Simulation summary

| Crystal | Symmetry | Case | Theory | Remark | Result |
|---|---|---|---|---|---|
| Al1 B3 N4 | P-43m | neutral Nᵢ defect, 32-atom host supercell | GGA-PBEsol | - | M_tot per cell 0.978 μ_B; largest atomic spin magnetic moment 0.312 μ_B |
| As1 F6 K1 | R-3m | (11-20) face, slab thickness = 3.7 Å | r²SCAN | - | CBM depth below vacuum 2.86 eV |
| ordered Cd₀.₈Zn₀.₂S₀.₈Se₀.₂ | Imm2 | Ag_Cd defect (site 4 of 4), site fraction 1/12 | HSE | - | ΔE_sub 2.58 eV |
| S2 Se2 Sn1 Ti1 | P-3m1 | Al_Ti defect, site fraction 1/4 | PET-OMat-S+D3(BJ) (machine-learned potential) | - | ΔE_sub 1.60 eV |
| Cu1 O4 Sr1 | P-1 | - | GGA-PBEsol | without LO-TO splitting | top zone-centre optical mode 1182 cm⁻¹ |
| Ca2 Cu1 Mg2 P3 | P6₃/mmc | neutral Mg_Cu defect, 48-atom host supercell | HSE | - | calculated gap between the highest occupied and lowest unoccupied levels 0.000 eV |
| stannite Cu₂CdGeS₄ | - | - | HSEsol | - | strong optical absorption onset E_onset at 10 μm⁻¹ 2.549 eV; reflectivity R(λ = 589 nm) 24.31 %; n(589 nm) 2.921; imaginary refractive index (589 nm) 0.247; n(193 nm) 2.714; imaginary refractive index (193 nm) 1.493 |
| Ag1 Al2 Si1 Sr1 | Imm2 | (010) face, slab thickness = 8.8 Å | r²SCAN+SOC | - | surface energy σ 0.93 J/m^2 |
| ordered In₀.₇₅Al₀.₂₅P₀.₅Sb₀.₅ | Amm2 | - | r²SCAN+rVV10 | - | formation enthalpy -0.26 eV atom⁻¹ |
| SrMg3SnN4 | Cm | neutral N vacancy (site 3 of 4), 27-atom cell, from the pure elements | r²SCAN | - | E_form 3.58 eV |
| Pb5 S4 Se2 Sn1 | P-3m1 | - | r²SCAN | doubtful | direction-averaged hole mass m_h (harmonic mean) 0.127 m_e |
| RhNiAl2 | P4/mmm | Fe substituting for Al (site 1 of 2), 1 in 12 | HSE | - | density of states within about 0.4 eV of the Fermi energy 0.243 states/eV per atom; degree of spin polarisation around E_F 7.61 %; M_tot per cell 4.567 μ_B; largest atomic spin magnetic moment 3.472 μ_B |
| VNbO4 | Pmma | Hf substituting for V, 1 in 4 | GGA-PBEsol | doubtful: the moment doesn't fit the electron count, so bands are partly filled on this k-mesh | density of states within about 0.4 eV of the Fermi energy 0.363 states/eV per atom; degree of spin polarisation around E_F 42.88 %; M_tot per cell 6.488 μ_B; largest atomic spin magnetic moment 1.290 μ_B |
| BaCuTeO6 | P312 | - | r²SCAN | - | V/N 14.7 Å³/atom |
| Hf3NiO | Cmcm | - | HSEsol | - | density of states within about 0.4 eV of the Fermi energy 0.464 states/eV per atom |
| Al4 Pt1 Ru1 | R-3m | neutral Ru_Al defect (4-fold site), 24-atom host supercell | r²SCAN | - | average nearest-neighbor outward relaxation at the defect site -0.019 Å; largest host-atom relaxation distance 0.115 Å |